DFT results

Formula & Case & Method & Remark & Transition level above the valence band top at +2% biaxial strain in the (001) plane in the most favourable orientation (0/-1) [eV] & Transition level above the valence band top at +1% strain under uniaxial stress along [110] in the most favourable orientation (0/-1) [eV] \\
\hline
silicon & Pt_Si-H_i complex, minimum-energy configuration at every charge state & HSE06 & the spin is unsure; it may have changed its form & 0.531 & 0.607 \\